Calculated properties

[HSE] alpha-Al2O3 [R-3c], Hf on Al's site next to interstitial H, charge +1, spin 1/2, about C1 symmetry, nucleus: O with 3 Al at 1.86 to 1.99 Å, 1 Hf at 2.00 Å and 1 H at 2.10 Å, 2.1 Å from the atom with the most spin, mean of 2 alike (remark: this charge is never the stable one): isotropic ¹⁷O hyperfine coupling a = -9.40 MHz, axial ¹⁷O hyperfine coupling b (A∥ = a + 2b) = -7.74 MHz, net spin on the atom (in its Voronoi cell) = 0.040 electrons, net s spin on the atom (in its PAW sphere) = 0.001 electrons, net p spin on the atom (in its PAW sphere) = 0.033 electrons
[PBEsol on HSE06 geometries] baddeleyite (ZrO2), Ti-O pair (Ti_Zr–O_i), charge +1, spin 1/2, about C1 symmetry, nucleus: O with 1 O at 1.35 Å and 3 Zr at 2.20 to 2.78 Å, part of the defect and with the most spin: isotropic ¹⁷O hyperfine coupling a = -21.3 MHz, axial ¹⁷O hyperfine coupling b (A∥ = a + 2b) = -81.8 MHz, net spin on the atom (in its Voronoi cell) = 0.452 electrons
[HSE] ordered Hf0.5Zr0.5O2 [Pc, monoclinic], Sr-Y pair (Sr_Hf–Y_Hf), polar orthorhombic phase, Hf and Zr in alternate (001) planes, charge 0, spin 1/2, about C1 symmetry, nucleus: O with 2 Zr at 2.11 to 2.13 Å, 1 O at 2.30 Å and 1 Sr at 2.45 Å, with the most spin (remark: a lower, rearranged state exists): isotropic ¹⁷O hyperfine coupling a = -51.7 MHz, axial ¹⁷O hyperfine coupling b (A∥ = a + 2b) = -107 MHz, quadrupole coupling eQVzz/h of ¹⁷O = -11.8 MHz, field-gradient asymmetry η = 0.19, net spin on the atom (in its Voronoi cell) = 0.691 electrons, net s spin on the atom (in its PAW sphere) = 0.011 electrons
[r2SCAN on HSE06 geometries] o-HfO2 [Pca2_1, orthorhombic], Ti-O pair (Ti_Hf–O_i), charge +1, spin 1/2, about C1 symmetry, nucleus: O with 1 Ti at 2.04 Å and 2 Hf at 2.04 to 2.17 Å, 2.43 Å from the atom with the most spin (remark: this charge is never the stable one; the electron may be partly the host's own; in a test radical the isotropic part was over 25% off the all-electron value): isotropic ¹⁷O hyperfine coupling a = -5.03 MHz, axial ¹⁷O hyperfine coupling b (A∥ = a + 2b) = -6.95 MHz